Simulation summary

Calculations on orthorhombic Pca2_1 HfO2 with Y and Ce on 6.25% and 3.12% of the cation sites and compensating V_O on 1.56% of the O sites (stress-free, one SQS (Hf29Y2CeO63), homogeneous switching, polar layers become spacers and spacers become polar) with HSE06 on r2SCAN+rVV10 geometries (remark: another path to the same state is lower) yield a calculated band gap (at the transition state) of 3.7 eV.